CH₂CHCHCH* on Al-terminated θ-CuAl₂(001) was studied in optB88-vdW//rev-vdW-DF2 (remark: the same calculation in rev-vdW-DF2 missed its lab check), where its formation energy with CH₄(g) and H₂(g) as reference states equals 3.40 eV.